Simulation summary

Formula  Case  Functional  Uniaxial stress (tension positive) [N/m]
ZrSiTe  sheet, +3% uniaxial strain along a shortest lattice vector, other dimensions held  GGA-PBEsol  5.059